Task: estimate the HSE06 result for BGGSe (space group P1, #1).
Answer: volume 27.6 Å3/atom